Calculated properties

| compound | space group | case | theory | result |
|---|---|---|---|---|
| AsCaClMg | R3̄m, no. 166 | - | r²SCAN+rVV10 | energy of exfoliation 14.5 meV/Å²; exfoliation energy per atom 29 meV/atom; single-layer ionization energy (IE) 5.48 eV; monolayer electron affinity χ 3.09 eV |
| AgMg2GaTe4 | I-42m | Ag on Mg's site | r²SCAN+rVV10 with HSE06 band edges | unpaired-spin count for q = 0 1; unpaired-spin count for q = -1 0.00 |